Calculated properties

r2SCAN+rVV10 predicts that CsLiGeF₆ (P312) (+3% biaxial strain in the (0001) plane) has an E_strain of 4.723 meV/atom and a half-trace of the in-plane stress tensor (compression negative) of 1.467 GPa.